Calculated properties

compound  system  theory  new Si-Si bond length in the product [Å]  I-Si internuclear distance across the new bond in the optimized product structure [Å]
clean Si(111)-2×2 adatom surface  reaction SiH2I2(g) → SiH2I* + I* (dissociative adsorption; SiH2I goes to the Si rest atom and I to the Si adatom) at an adatom and the nearest rest atom (bare Si and bare Si), slab model with a 1.54 nm² lateral cell  r2SCAN+rVV10  2.35  2.48